Computed values

Within HSEsol, Al1 In1 Sb2 in P-4m2 is found to have an ε(0) of 13.0.
Within PBEsol, O7 Sb3 V1(01-2) surface in P-1 is found to have an ionization potential of 5.87 eV.
Within HSE06, Cu2 Mg1 S2 Se2 Si1 in C2 is found to have a computed Eg (direct) of 2.48 eV, a computed band gap with SOC of 2.45 eV, a mass per unit volume of 4.07 g/cm³ and an energy above the lowest-energy combination of other phases of 8 meV atom⁻¹.
Within r²SCAN, Cu2ZnGa in Fm-3m is found to have a total magnetic moment per atom of 0.00 μB per atom.